ErScO3 [R-3]
functional: r²SCAN
enthalpy of formation: -3.9 eV atom⁻¹

BaPtCl₆ (barium chloroplatinate) [#148]
functional: r²SCAN
enthalpy of formation: -1.5 eV atom⁻¹
measured: BaPtCl6 (phase not stated): formation enthalpy -1.53 eV/atom (298 K)

Sr₂LaN₂ [#164]
functional: r²SCAN+rVV10
enthalpy of formation: -1.1 eV atom⁻¹

Hg₄H₂ClF₂ [#2]
functional: r²SCAN+rVV10
enthalpy of formation: -0.8 eV atom⁻¹

Sr₃As₈P₆ [#14]
functional: r²SCAN+rVV10
enthalpy of formation: -0.5 eV atom⁻¹

RbAcO2 [P63/mmc]
functional: HSE
enthalpy of formation: -2.6 eV atom⁻¹

MgTi2RuH4 [P4/mmm]
functional: GGA-PBEsol
enthalpy of formation: -0.4 eV atom⁻¹

CsSc3Bi2Te2 [P3m1]
functional: GGA-PBEsol
enthalpy of formation: -1.0 eV atom⁻¹

Li2TlInO4 [I-4m2]
functional: r²SCAN
enthalpy of formation: -1.6 eV atom⁻¹

Cr₆IrSi [#200], non-spin-polarized
functional: r²SCAN
enthalpy of formation: 0.0 eV atom⁻¹

YTiO₂N [#194]
functional: r²SCAN+rVV10
enthalpy of formation: -3.1 eV atom⁻¹

La₂Si₆O₁₅ [#167]
functional: r²SCAN
enthalpy of formation: -3.2 eV atom⁻¹

Li₂AuVS₄ [#111]
functional: r²SCAN
enthalpy of formation: -1.0 eV atom⁻¹

Tl9Te7 [I4/m]
functional: r²SCAN+rVV10
enthalpy of formation: -0.3 eV atom⁻¹

EuTh₂B₆C₃ [#166]
functional: r²SCAN
enthalpy of formation: -0.5 eV atom⁻¹

Zr₂WC₂P [#160]
functional: r²SCAN
enthalpy of formation: -0.6 eV atom⁻¹

NaSrHg₂ [#129]
functional: r²SCAN
enthalpy of formation: -0.4 eV atom⁻¹

LiWN₂ [#194]
functional: vdW-DF3-opt2
enthalpy of formation: -0.7 eV atom⁻¹

V₂Re₂RuSi [#65]
functional: GGA-PBEsol
enthalpy of formation: -0.4 eV atom⁻¹

Sc₃SnN [#221]
functional: r²SCAN
enthalpy of formation: -1.3 eV atom⁻¹

half-Heusler VCoGe
functional: r²SCAN
enthalpy of formation: -0.4 eV atom⁻¹

K₂TaNbO₆ [#160]
functional: HSE
enthalpy of formation: -2.7 eV atom⁻¹

Ag₂In₂SiSe₆ [#9]
functional: r²SCAN+rVV10
enthalpy of formation: -0.5 eV atom⁻¹

TlBaO₃ [#74]
functional: r²SCAN
enthalpy of formation: -1.5 eV atom⁻¹

HgZn2S3 [Cc]
functional: r²SCAN+rVV10
enthalpy of formation: -0.7 eV atom⁻¹

chalcopyrite cadmium germanium diarsenide [#122]
functional: r²SCAN
enthalpy of formation: -0.1 eV atom⁻¹
measured: formation enthalpy -64.8 kJ/mol

TaO₂(OCN) [#7]
functional: rVV10
enthalpy of formation: -1.7 eV atom⁻¹

RbAlTiO₄ [#8]
functional: r²SCAN
enthalpy of formation: -3.0 eV atom⁻¹

DyTi₂O₅ [#55]
functional: r²SCAN
enthalpy of formation: -3.5 eV atom⁻¹

LiMgH3 [Pnma]
functional: r²SCAN
enthalpy of formation: -0.3 eV atom⁻¹

CsAu₂PS₄ [#5]
functional: r²SCAN+rVV10
enthalpy of formation: -0.5 eV atom⁻¹

MgNi₂H₃ [#139]
functional: r²SCAN
enthalpy of formation: -0.2 eV atom⁻¹